DFT results

At the PBEsol level, orthorhombic Si4TaTiZr2 (space group Pmm2) shows an enthalpy of formation of -0.6 eV per atom.